Calculated properties

| compound | case | theory | remark | result |
|---|---|---|---|---|
| the reaction SiClF3* → SiF3* + Cl* on Si-terminated HfSi(210) (axes b < c < a) | - | RPBE//rev-vdW-DF2 | - | ETS − E(gas-phase reactant) 0.50 eV |
| reaction Rh(CH2CHCH2)(CO)2* → Rh(CH2CHCH2)(CO)* + CO* on Si-terminated MnP-type RhSi(011) (axes b < a < c) precovered with 7.6 I per nm² | 1.58 nm² surface supercell | r2SCAN+rVV10//rev-vdW-DF2 | the same calculation in rev-vdW-DF2 missed its lab check on clean surfaces' barriers | ETS − E(gas-phase reactant) 0.48 eV |
| SiH2Cl2* → SiH2Cl* + Cl* on Si-terminated tetragonal WSi2(112) with 8.0 Cl/nm² preadsorbed | 1.24 nm² surface supercell | RPBE//rev-vdW-DF2 | the layer has a lower arrangement that the search missed; the barrier may be too high, as the path starts above the reactants' lowest state; the surface itself rearranges; counts from the reactant's rearranged layer; the top may be too high, as its layer is in a higher form than the reactant's; may include a further rebuilding of the surface | ETS − E(gas-phase reactant) 3.34 eV; transition-state destabilisation relative to the clean surface, both energies referenced to the gas (positive = less stable) 2.56 eV |
| the reaction SiH3N(CH3)2* → SiH2N(CH3)2* + H* on Ni/Si-terminated NiSi(111) precovered with 1.9 (Cp) per nm² | 1.54 nm² cell | rev-vdW-DF2 | this method missed its lab check on clean surfaces' barriers; the saddle has no imaginary mode on a rigid slab; any barrier to entering the layer is left out; the saddle is mainly another motion than the bond's breaking | ETS − E(gas-phase reactant) -0.62 eV |
| surface reaction cyclo[C(CH2CH3)CH2CH2CH2CH](ads) → cyclo[C(CH2CH3)CH2CH2CHCH](ads) + H(ads) on RuAl(110) with mixed Al/Ru termination | - | RPBE//rev-vdW-DF2 | - | ETS − E(gas-phase reactant) 0.57 eV |
| decomposition of surface-bound MoOCl4 to surface-bound MoCl4 and O on Mo(110) with 14.3 coadsorbed Al atoms per nm² | 1.12 nm² surface supercell | r2SCAN+rVV10//rev-vdW-DF2 | the same calculation in rev-vdW-DF2 missed its lab check on clean surfaces' barriers; the saddle has no imaginary mode on a rigid slab | ETS − E(gas-phase reactant) -4.44 eV; transition-state destabilisation relative to the clean surface, both energies referenced to the gas (positive = less stable) 2.17 eV |
| the reaction CH3CH2I* → CH2CH2I* + H* on Ru(0001) precovered with 3.1 Me-amd per nm² | 1.59 nm² cell, Me-amd: N,N'-dimethylacetamidinate | RPBE//rev-vdW-DF2 | any barrier to entering the layer is left out; only an estimate, as no saddle converged; a reactant or product has no intact minimum; further bonds break past the saddle | ETS − E(gas-phase reactant) 2.63 eV |
| decomposition of surface-bound RhF6 to surface-bound RhF5 and F on Rh(111) with 23.8 coadsorbed B atoms per nm² | 1.01 nm² surface supercell | r2SCAN+rVV10//rev-vdW-DF2 | the same calculation in rev-vdW-DF2 missed its lab check on clean surfaces' barriers; the layer has a lower arrangement that the search missed; the surface itself rearranges; counts from the reactant's rearranged layer; the slab's lower magnetic state isn't used | ETS − E(gas-phase reactant) -7.65 eV |
| Al(CH3)2Cl* ⟶ Al(CH3)Cl* + CH3* on Al/Co-terminated CoAl(110) with a prior CH3 areal density of 6.6 per nm² | 0.91 nm² surface supercell | optB88-vdW//rev-vdW-DF2 | the same calculation in rev-vdW-DF2 missed its lab check on clean surfaces' barriers; the barrier may be too high, as the path starts above the reactants' lowest state; the saddle has no imaginary mode on a rigid slab | ETS − E(gas-phase reactant) 0.50 eV; transition-state destabilisation relative to the clean surface, both energies referenced to the gas (positive = less stable) 1.78 eV |
| reaction AlH(CH3)2* → Al(CH3)2* + H* on Al-terminated γ-TiAl(110) precovered with 8.8 Cl per nm² | 1.37 nm² surface supercell | rev-vdW-DF2 | this method missed its lab check on clean surfaces' barriers; the layer has a lower arrangement that the search missed; the surface itself rearranges; counts from the reactant's rearranged layer; the top may be too high, as its layer is in a higher form than the reactant's; the search may have missed a lower arrangement of the layer; may include a further rebuilding of the surface; the layer is metastable; any barrier to entering the layer is left out | ETS − E(gas-phase reactant) -0.88 eV |
| reaction CO2* → CO* + O* on Si-terminated Mo3Si(110) precovered with 3.0 CO per nm² | 1.35 nm² surface supercell | RPBE//rev-vdW-DF2 | any barrier to entering the layer is left out | ETS − E(gas-phase reactant) 0.58 eV |
| elementary step SiH4* → SiH3* + H* on the Si termination of TaSi2(10-12) at 7.9 nm⁻² Br precoverage | 1.53 nm² surface supercell | r2SCAN+rVV10//rev-vdW-DF2 | the same calculation in rev-vdW-DF2 missed its lab check on clean surfaces' barriers; the layer has a lower arrangement that the search missed; the surface itself rearranges; the layer rearranges into a higher form than its reference, and a lower one may exist; may include a further rebuilding of the surface; getting through the layer probably has a higher barrier | ETS − E(gas-phase reactant) 1.02 eV |
| TiSi2(111) surface reaction SiH3N(CH3)2* → SiH2N(CH3)2* + H* (C54 structure, Si-terminated slab, 8.8 at./nm² of preadsorbed Br) | 1.36 nm² surface supercell | RPBE//rev-vdW-DF2 | the layer has a lower arrangement that the search missed; the surface itself rearranges; the search may have missed a lower arrangement of the layer; may include a further rebuilding of the surface; the layer is metastable | ETS − E(gas-phase reactant) 2.00 eV |
| SiBrI3* → SiI3* + Br* on Si-terminated ZrSi2(021) (c < a < b) | - | RPBE//rev-vdW-DF2 | the surface itself rearranges; only an estimate, as no saddle converged | ETS − E(gas-phase reactant) 1.04 eV |
| reaction Ir(EtCp)(cod)* → Ir(cyclo[CCH2CH2CHCHCH2CH2CH])(EtCp)* + H* on Ir(211) precovered with 1.1 (EtCp) per nm² | 1.82 nm² cell, cod: 1,5-cyclooctadiene | rev-vdW-DF2 | this method missed its lab check on clean surfaces' barriers; the barrier may be far too high, as the path may not begin at the reactant's lowest pose; the layer rearranges into a higher form than its reference, and a lower one may exist; the search may have missed a lower arrangement of the layer; any barrier to entering the layer is left out | ETS − E(gas-phase reactant) -2.87 eV |
| SiH4* → SiH3* + H* step on Si-terminated CoSi2(111) at a CH2CHCH2 precoverage of 6.3 nm⁻² | 1.12 nm² surface supercell | optB88-vdW//rev-vdW-DF2 | the same calculation in rev-vdW-DF2 missed its lab check on clean surfaces' barriers; the barrier may be too high, as the path starts above the reactants' lowest state; the surface itself rearranges; the layer rearranges into a higher form than its reference, and a lower one may exist; the search may have missed a lower arrangement of the layer; the barrier may be too low, as DFT didn't follow the whole path | ETS − E(gas-phase reactant) 1.95 eV |
| bond scission in CH4* yielding CH3* + H* on Si-terminated NbSi2(10-12) after adsorption of an additional 15.6 Si atoms nm⁻² | 1.53 nm² surface supercell | optB88-vdW//rev-vdW-DF2 | the same calculation in rev-vdW-DF2 missed its lab check on clean surfaces' barriers; the layer has a lower arrangement that the search missed; the layer is metastable | ETS − E(gas-phase reactant) 1.76 eV; transition-state destabilisation relative to the clean surface, both energies referenced to the gas (positive = less stable) 0.76 eV |
| surface reaction AlI(a) → Al(a) + I(a) over Al/Rh-terminated RhAl(110) precovered by O at 8.9 per nm² | 1.01 nm² surface supercell | r2SCAN+rVV10//rev-vdW-DF2 | the same calculation in rev-vdW-DF2 missed its lab check on clean surfaces' barriers; the surface itself rearranges; may include a further rebuilding of the surface; any barrier to entering the layer is left out | ETS − E(gas-phase reactant) -3.71 eV |
| Ta(CH3)3Cl2* dissociation to Ta(CH3)2Cl2* and CH3* on the Al-terminated Al3Ta(110) surface at a precoverage of 17.9 Ta nm⁻² | 1.4 nm² surface supercell | optB88-vdW//rev-vdW-DF2 | the same calculation in rev-vdW-DF2 missed its lab check on clean surfaces' barriers; DFT didn't follow the whole path; further bonds break past the saddle | ETS − E(gas-phase reactant) -4.99 eV |
| reaction Ru(CO)4* → Ru(CO)3* + CO* on Ru/Si-terminated CsCl-type RuSi(110) precovered with 5.1 Cl per nm² | 0.97 nm² surface supercell | optB88-vdW//rev-vdW-DF2 | the same calculation in rev-vdW-DF2 missed its lab check on clean surfaces' barriers; the barrier may be too high, as the path starts above the reactants' lowest state; the saddle has no imaginary mode on a rigid slab; the layer rearranges into a higher form than its reference, and a lower one may exist | ETS − E(gas-phase reactant) -2.45 eV |
| transfer of one hydrogen atom from AlH(CH3)2* to the surface, leaving Al(CH3)2*, on NiAl(110) (Al/Ni-terminated, 7.5 preadsorbed CH3/nm²) | 0.94 nm² surface supercell | optB88-vdW//rev-vdW-DF2 | the same calculation in rev-vdW-DF2 missed its lab check on clean surfaces' barriers; the layer has a lower arrangement that the search missed; counts from the reactant's rearranged layer; the top may be too high, as its layer is in a higher form than the reactant's | ETS − E(gas-phase reactant) -0.71 eV; transition-state destabilisation relative to the clean surface, both energies referenced to the gas (positive = less stable) 0.93 eV |
| reaction AlH3(N(CH3)3)* → AlH2(N(CH3)3)* + H* on Al-terminated Al3Ti(110) precovered with 3.6 N(CH3)2 per nm² | 1.4 nm² surface supercell | r2SCAN+rVV10//rev-vdW-DF2 | the same calculation in rev-vdW-DF2 missed its lab check on clean surfaces' barriers; the layer rearranges into a higher form than its reference, and a lower one may exist; any barrier to entering the layer is left out | ETS − E(gas-phase reactant) -0.27 eV |
| reaction SiCl3OC(CH3)(CHC(CH3)(O))* → acac* + SiCl3* on Sc/Si-terminated ScSi(010) (axes c < a < b) | acac: acetylacetonate | optB88-vdW//rev-vdW-DF2 | the same calculation in rev-vdW-DF2 missed its lab check; the path may rise further; it probably has a faster way to split; only an estimate, as no saddle converged | ETS − E(gas-phase reactant) -3.56 eV |
| transfer of one chlorine atom from SiHCl3* to the surface, leaving SiHCl2*, on Co/Si-terminated CoSi(100) at an initial coverage of 20.5 Co* per nm² | 1.17 nm² surface supercell | RPBE//rev-vdW-DF2 | further bonds break past the saddle | ETS − E(gas-phase reactant) 0.89 eV |
| *SiH2I2 → *SiHI2 + *H on the Si/Ti-terminated Ti5Si3(0001) facet | - | r2SCAN+rVV10//rev-vdW-DF2 | the same calculation in rev-vdW-DF2 missed its lab check; run without spin, with rev-vdW-DF2's change with spin added; the program warned about an electronic state; the barrier may be too low, as DFT didn't follow the whole path; it probably has a faster way to split | ETS − E(gas-phase reactant) -2.74 eV |
| the reaction Ni(CO)4* → Ni(CO)3* + CO* on Ni-terminated δ-Ni2Si(100) (axes b < a < c) precovered with 13.4 Si per nm² | 1.05 nm² cell | r2SCAN+rVV10//rev-vdW-DF2 | the same calculation in rev-vdW-DF2 missed its lab check on clean surfaces' barriers | ETS − E(gas-phase reactant) -0.85 eV |
| decomposition of surface-bound SiH2I2 to surface-bound SiH2I and I on Si-terminated PtSi(011) (b < a < c) bearing an Pt precoverage of 17.7 per nm² | 1.58 nm² surface supercell | rev-vdW-DF2 | this method missed its lab check on clean surfaces' barriers; the saddle is mainly another motion than the bond's breaking; further bonds break past the saddle | ETS − E(gas-phase reactant) -1.21 eV; transition-state destabilisation relative to the clean surface, both energies referenced to the gas (positive = less stable) -0.73 eV |
| CF3CHCHC(CF3)O* dissociating to CF3CCHC(CF3)O* + H* on Al/Cu-terminated θ-CuAl2(101) | - | r2SCAN+rVV10//rev-vdW-DF2 | the same calculation in rev-vdW-DF2 missed its lab check | ETS − E(gas-phase reactant) -1.10 eV |